According to rVV10, Ge substituting for Se in 2H-NbSe2 (P63/mmc) (1 in 16) (remark: doubtful: the cells may differ in a second way, such as a distortion that only some of them made, so their differences needn't come from the stated change) has an average DOS within approximately ±0.4 eV of the Fermi level of 0.672 states/eV per atom.
At the DFT (LDA) level, AgC8Ti7 (No. 123) (two solute atoms far from each other) shows an average DOS within approximately ±0.4 eV of the Fermi level of 0.247 states/eV per atom.
According to OFR2, AgBaBi (No. 187) (remark: doubtful) has an average DOS within approximately ±0.4 eV of the Fermi level of 0.212 states/eV per atom.
At the DFT (PBEsol) level, substitutional aluminum on the cobalt site (AlCo) in Co3CuS8 (No. 148) (1/6 substitution) shows an average DOS within approximately ±0.4 eV of the Fermi level of 0.475 states/eV per atom, a spin polarisation near the Fermi level of 20.26 %, a net spin magnetic moment per cell of 2.744 μB and a highest spin moment of any atom of 0.750 μB.
At the BEEF-vdW level, a neutral nitrogen interstitial defect (N_i) in AlIrO4 (No. 109) (simulation box of 48 atoms) shows an average DOS within approximately ±0.4 eV of the Fermi level of 0.354 states/eV per atom.
At the BEEF-vdW level, As3Ca2CuPd4 (No. 115) shows an average DOS within approximately ±0.4 eV of the Fermi level of 0.496 states/eV per atom.
According to DFT (r2SCAN), substitutional indium on the silver site (InAg) in AgLa4Mg3 (No. 123) (1/4 substitution) has an average DOS within approximately ±0.4 eV of the Fermi level of 1.003 states/eV per atom.
At the DFT (PBEsol) level, a neutral Fe-on-Sn antisite in FeRh2Sn (I4/mmm) (32-atom cell) shows an average DOS within approximately ±0.4 eV of the Fermi level of 0.779 states/eV per atom, a spin polarisation near the Fermi level of -49.67 %, a net spin magnetic moment per cell of 34.23 μB and a highest spin moment of any atom of 3.135 μB.
At the DFT (PBEsol) level, Nb4Mo3Fe (Pmmm) shows an average DOS within approximately ±0.4 eV of the Fermi level of 0.716 states/eV per atom, a spin polarisation near the Fermi level of 6.98 % and a highest spin moment of any atom of 0.559 μB.
At the DFT (LDA) level, a neutral yttrium antisite on the scandium site (YSc) in NSc2Y (No. 166) (simulation box of 36 atoms) shows an average DOS within approximately ±0.4 eV of the Fermi level of 0.972 states/eV per atom.
According to DFT (PBEsol), substitutional arsenic on the antimony site (AsSb) in PtSb2Zr6 (No. 157) (1/12 substitution) has an average DOS within approximately ±0.4 eV of the Fermi level of 0.729 states/eV per atom.
According to DFT (r2SCAN), substitutional chromium on the platinum site (CrPt) (next to 1 S, 2 Se and 3 Te) in Pt2S2SeTe (No. 8) (1/12 substitution) has an average DOS within approximately ±0.4 eV of the Fermi level of 0.166 states/eV per atom, a spin polarisation near the Fermi level of 4.63 %, a net spin magnetic moment per cell of 2.946 μB and a highest spin moment of any atom of 2.933 μB.
At the WC level, AlC6Nb12Si5 (No. 189) (remark: doubtful: the average over energy may be far from the value at the Fermi level itself, and can even change the other way) shows an average DOS within approximately ±0.4 eV of the Fermi level of 0.394 states/eV per atom.
At the HISS level, substitutional indium on the gold site (InAu) (site 1 of 3) in AlAu3Y4 (No. 25) (1/12 substitution) shows an average DOS within approximately ±0.4 eV of the Fermi level of 0.575 states/eV per atom.
According to BLYP, CoNiAu2Sn8 (I4/mmm) has an average DOS within approximately ±0.4 eV of the Fermi level of 0.600 states/eV per atom.
According to hybrid DFT (HSE06), SrCuBi (P4/nmm) has an average DOS within approximately ±0.4 eV of the Fermi level of 0.073 states/eV per atom.
At the optB88-vdW level, a neutral scandium antisite on the barium site (ScBa) (site 2 of 2) in Ba3Bi2O9Sc (No. 164) (simulation box of 30 atoms) shows an average DOS within approximately ±0.4 eV of the Fermi level of 0.057 states/eV per atom.
At the DFT (PBEsol) level, a neutral tin antisite on the gallium site (SnGa) in GaMg3Sn4 (No. 47) (simulation box of 32 atoms) shows an average DOS within approximately ±0.4 eV of the Fermi level of 0.456 states/eV per atom.
According to DFT (PBEsol), a neutral calcium vacancy (VCa) (site 1 of 2) in Ca2HfSb4Zr (No. 10) (simulation box of 32 atoms) has an average DOS within approximately ±0.4 eV of the Fermi level of 0.315 states/eV per atom.
According to DFT (r2SCAN), CeMnNi4 (F-43m) has an average DOS within approximately ±0.4 eV of the Fermi level of 0.833 states/eV per atom, a spin polarisation near the Fermi level of -49.46 % and a highest spin moment of any atom of 4.063 μB.
According to r2SCAN+rVV10+SOC, Mg4Zr5 (No. 139) has an average DOS within approximately ±0.4 eV of the Fermi level of 0.974 states/eV per atom.
According to DFT (PBEsol), a neutral iron vacancy (VFe) in Co3FeNi3Pt (No. 166) (simulation box of 32 atoms) has an average DOS within approximately ±0.4 eV of the Fermi level of 1.179 states/eV per atom, a spin polarisation near the Fermi level of -56.73 % and a highest spin moment of any atom of 2.880 μB.
According to DFT (PBEsol), substitutional magnesium on the indium site (MgIn) (site 3 of 5) in Ca3In12Sn (No. 123) (1/24 substitution) has an average DOS within approximately ±0.4 eV of the Fermi level of 0.478 states/eV per atom.
According to DFT (r2SCAN), AgAl3Au4Ca2 (No. 115) has an average DOS within approximately ±0.4 eV of the Fermi level of 0.396 states/eV per atom.